First-principles data

Q: What does r²SCAN+rVV10 give for lone indium atom on a free-standing one-layer InSe membrane with one missing Se atom in the top face (as adsorbed, incident from above, supercell with 63 atoms in the sheet)?
A: The HOMO level, with the atom-side vacuum level as zero is -4.69 eV and the lowest unoccupied molecular orbital (LUMO) energy with respect to the vacuum on the atom's side of the sheet is -4.22 eV.

Task: estimate the ωB97X-D3(BJ) result for gaseous AsHF2⁻ (doublet, anion of: difluoroarsine).
Answer: ZPE correction 0.265 eV

Task: estimate the rev-vdW-DF2 result for CH2NH2_ad → CHNH2_ad + H_ad on TiSi2(021) (C49 phase, Si termination, axes b > c > a) (remark: this method missed its lab check).
Answer: barrier height from the adsorbed reactant to the transition state 1.32 eV

Q: What does RPBE on rescaled r²SCAN geometries give for a freestanding 1.77 nm (001) film of niobium arsenide (space group I4_1md, #109) (thickness: 12 atomic layers, termination: asymmetric (Nb on top), adsorbate: H (ordered, top side only), coverage: 8.3 atoms/nm²) (remark: not checked against measurements)?
A: The hydrogen adsorption energy ΔE_ads per adatom (referenced to ½ H2, negative if favorable, without zero-point correction) is -0.58 eV.

Q: What does r²SCAN + T-matrix and Boltzmann transport give for a palladium-for-silicon substitution in 4H-silicon carbide (4H structure, defect on Si_h with net charge -1 and 3 unpaired electrons, carrier scattering not included, mean over crystal directions) (remark: this method missed its lab check on dopants that give free carriers; the defect's scattering is probably a little low; leaves out scattering by the defect's spin or reorientation)?
A: The lattice thermal conductivity (LTC) with 1 × 10^17 defects/cm^3 at T = 300 K is 423 W/(m·K), the κ_ph (T = 300 K, n_def = 1 × 10¹⁸ cm⁻³) is 393 W/(m·K), the 300 K lattice thermal conductivity at a defect density of 1E19 cm-3 is 312 W/(m·K) and the κ_L at 300 K with 1 × 10²⁰ defects/cm³ is 162 W/(m·K).

Q: What does scalar-relativistic PBE0 give for an isolated pair of neutral Cd and I atoms (lowest electronic state found, head-on collision, by centre-of-mass energy) (remark: not checked against measurements)?
A: The apsis of the collision at 1000 eV is 0.731 angstrom and the apsis of the collision at 3000 eV is 0.527 angstrom.

Task: estimate the r²SCAN+rVV10 result for one CO molecule in amorphous silicon oxycarbide with 9% C and no H (modelled as Si42C10O64) (at one cell's lowest site, centred 3.15 Å from the nearest atom of the undisturbed glass, closest contact C to O 2.96 Å, at rest) (remark: the glass is a bond-switching model; for the intact gas, which may also react with the glass).
Answer: highest harmonic frequency of the guest (host atoms fixed) 2190 cm^-1, 2nd largest harmonic wavenumber of the guest species with the host immobilized 190 cm^-1, rigid-host harmonic frequency ω of guest mode 3 (in descending order of frequency) 90 cm^-1, 4th highest harmonic frequency of the guest (host atoms fixed) 60 cm^-1, 5th highest harmonic frequency of the guest (host atoms fixed) 50 cm^-1 and 6th highest harmonic frequency of the guest (host atoms fixed) 40 cm^-1

Q: What does r²SCAN-D4//PBE0-D3(BJ) give for the gas-phase reaction Pb(OtBu)2 → Pb(OtBu) + OtBu (remark: not checked against measurements)?
A: The enthalpy of bond dissociation at 298 K is 263.4 kJ/mol.